First-principles data

| crystal | case | functional | remark | ΔE$_r$ (each adsorbed species calculated separately) [eV] |
|---|---|---|---|---|
| elementary step HCHO* ⟶ CH$_2$* + O* on a Rh(111) surface precovered with hexafluoroacetylacetonate at 1.3 nm⁻² | 1.57 nm² cell, hfac: hexafluoroacetylacetonate | rev-vdW-DF2 | not checked against measurements | -0.22 |